{"compound": "TiO2-II", "space_group": "Pbcn", "system": "N_O defect, 1 in 16", "method": "PBEsol", "substitution energy [eV]": 5.01}